DFT results

When the H₂O adsorbate on a Mo/Si-terminated (110) slab of tetragonal MoSi₂ is calculated with optB88-vdW//rev-vdW-DF2 (remark: the same calculation in rev-vdW-DF2 missed its lab check on binding energies), the free energy of adsorption with harmonic vibrational contributions at 200 °C and 10 Pa is 0.36 eV, the free energy of adsorption with harmonic vibrational contributions at 300 °C and 10 Pa is 0.57 eV and the free energy of adsorption with harmonic vibrational contributions at 400 °C and 10 Pa is 0.78 eV.
We ran rev-vdW-DF2 on Rh(CH2CHCH2)(CO)2 adsorbed on Al/Rh-terminated RhAl(110) (remark: this method missed its lab check on binding energies) and found that its free energy of adsorption with harmonic vibrational contributions at 200 °C and 10 Pa is -1.49 eV, its free energy of adsorption with harmonic vibrational contributions at 300 °C and 10 Pa is -1.19 eV and its free energy of adsorption with harmonic vibrational contributions at 400 °C and 10 Pa is -0.90 eV.
When CH3CHCH2 adsorbed on Ru(10-15) is calculated with rev-vdW-DF2 (remark: this method missed its lab check on binding energies), the free energy of adsorption with harmonic vibrational contributions at 200 °C and 10 Pa is -0.58 eV, the free energy of adsorption with harmonic vibrational contributions at 300 °C and 10 Pa is -0.32 eV and the free energy of adsorption with harmonic vibrational contributions at 400 °C and 10 Pa is -0.07 eV.
We ran RPBE//rev-vdW-DF2 on Al(C₂H₅)Cl₂ adsorbed on an aluminum-terminated γ-TiAl(110) slab (remark: the same calculation in rev-vdW-DF2 missed its lab check on binding energies) and found that its free energy of adsorption with harmonic vibrational contributions at 200 °C and 10 Pa is 0.38 eV, its free energy of adsorption with harmonic vibrational contributions at 300 °C and 10 Pa is 0.65 eV and its free energy of adsorption with harmonic vibrational contributions at 400 °C and 10 Pa is 0.91 eV.